Calculated properties

## La2YIn3Te6 [C2/m, No. 12]
r2SCAN+rVV10 results
electron mass (along a): 0.44 m_e
electron mass (along b): 0.68 m_e
electron mass (normal to the ab plane): 1.9 m_e